First-principles data

- Ta4SiB5 (Cmcm), dilute Ti solute: r2SCAN solution energy of Ti on the Ta site -2.58 eV, solution energy of Ti on the Ta site at saturation -0.08 eV, Ti_Ta defect relaxation volume ΔV_rel -1.5 Å^3
- CsTi4Ta6In4 (P4/mmm): PBEsol magnetic moment 0.00 μB per atom
- NaTa₁₂Nb₄W₅Se₂ (P4/mmm, no. 123): r2SCAN crystallographic density Dx 14.24 g/cm³, decomposition energy (negative if stable) 40 meV per atom, cohesive energy per atom 7.18 eV/atom, DOS at EF 0.81 per eV per atom
- RbLiSe (0 0 1) (P4/nmm, no. 129): r²SCAN+rVV10 valence band maximum below the vacuum level 2.64 eV
- In2ZrN2 (P-3m1): r2SCAN ΔEf -0.69 eV/atom
- NaMgSbO₄ (Pnma, no. 62): r2SCAN volume per atom 11.4 Å³ per atom
- AsON (Pmn2₁, no. 31): r²SCAN+rVV10 G 57 GPa, elastic modulus 143 GPa
- ordered Hf₀.₂₅Ti₀.₇₅Ru (Im3̄m, no. 229): r2SCAN ΔEf -0.81 eV/atom
- YAlSi2 (P-3m1), (01-13) surface: r2SCAN WF 4.15 eV
- LiGdAg₃Ir₃(SO₄)₈ (2 0 1) (C2, no. 5): r2SCAN (remark: may be polar) γ_surf 0.63 J/m²
- Zr₃Ni₅Pd₄ (Amm2, no. 38): r2SCAN ΔEf -0.57 eV/atom
- Na₂Mo₄O₁₃ (1 0 0) (P1̄, no. 2): r2SCAN valence band maximum below the vacuum level 6.69 eV
- Zr₃Al₂Si (Cmcm, no. 63): r2SCAN G 69 GPa, elastic modulus 174 GPa
- Sc₃WRu₄ (112̄6) (R3̄m, no. 166): r2SCAN γ_surf 2.61 J/m²
- As₂O₅ (C2/c, no. 15), interstitial hydrogen atom (Hᵢ): the study of a defect in DD-RSH-CAM (with r²SCAN+rVV10's lattice and size correction) Hi donor transition level below the CBM, calculated with DD-RSH-CAM 0.55 eV, acceptor charge transition level (CTL) of the defect above EV in DD-RSH-CAM 5.42 eV, DD-RSH-CAM depth of the defect's deepest level from the nearer band edge 0.55 eV, H⁺ interstitial formation energy for EF at the top of the valence band (DD-RSH-CAM, chemical potential set by H₂ gas) -4.26 eV
- LiBiO₃ (R3c, no. 161): r2SCAN volume per atom 11.6 Å³ per atom